Calculated properties

strontium hafnium selenide (SrHfSe3) (space group P4mm) by AM05 (remark: doubtful: it includes the strain energy of another functional's geometry) => E_form -1.42 eV per atom
SiGe (space group C2/c) by PET-OMAD-S (machine-learned potential) => E_form 0.12 eV per atom
Hf4CuLiS8 (space group F-43m) by SevenNet-l3i5 (machine-learned potential) => E_form -1.44 eV per atom
Zn3CTe (space group Pmmm) by rSCAN (remark: doubtful: it includes the strain energy of another functional's geometry) => E_form 0.32 eV per atom
ScHF2 (space group P4/mmm) by LDA => E_form -2.87 eV per atom
BaCdAsF (space group P4/nmm) by PBEsol => E_form -2.00 eV per atom
InTlCaN2 (space group Cm) by PW91 (remark: doubtful: it includes the strain energy of another functional's geometry) => E_form -0.11 eV per atom
Fe3Mn5Li4O16 (space group Cm) by PBE+U => E_form -1.95 eV per atom
MnTiN (space group I-4m2) by PBEsol (remark: doubtful: it includes the strain energy of another functional's geometry) => E_form -0.99 eV per atom
CoMo (space group R-3m) by PET-OMat-S (machine-learned potential) (remark: not the ground state) => E_form 0.26 eV per atom
Hg4SeTe2S (space group Aem2) by PBEsol => E_form -0.14 eV per atom
Al2GaSr2Ge (space group Pmm2) by PBE (remark: doubtful: it includes the strain energy of another functional's geometry) => E_form -0.44 eV per atom